Computed values

[HSE12s+SOC] Ba3InO (Pm-3m): theoretical VBM–CBM gap = 0.00 eV
[GGA-PBEsol] MgAgScTe3 (Cm): minimum optical phonon frequency ω_min at the Γ point (imaginary modes negative) = 26.45 cm⁻¹, ⟨ε_∞⟩ = 7.665, n_∞ (orientational average) = 2.768
[r²SCAN] Be3CdZn3S7 (R3m): m_h* (harmonic average over directions) = 0.798 m0
[r²SCAN] TaNi2Cu (I4/mmm), on the lattice of HfNi2Cu: electronic density of states near the Fermi level (within about 0.2 eV) = 0.832 states/eV per atom, average Fermi velocity = 1.668 10⁵ m/s, highest spin moment of any atom = 0.000 Bohr magnetons, polarization-averaged intraband plasma energy = 2.473 eV, intraband plasma frequency ω_p (E ∥ ab) = 2.641 eV, bare c-axis plasma frequency ω_p,c = 2.098 eV